Simulation summary

formula & case & functional & remark & (+1/0) charge transition level above the VBM of ZnO [eV] & thermodynamic transition level (+1/0), energy below the conduction band edge of ZnO [eV] & ε(+1/0) − E_VBM, a-Al2O3 [eV] & (+1/0) charge transition level below the CBM of amorphous Al2O3 [eV] \\
\hline
oxygen vacancy (V_O) close to the interface of ZnO(11-20) with amorphous Al2O3 & d = 3.5 Å from interface 2 into a-Al2O3, local coordination 3 × Al & HSE06 & one site in one model; one charge is only metastable; not converged with the cell's size; this method missed its lab check & 3.22 & -0.69 & 3.59 & 1.85 \\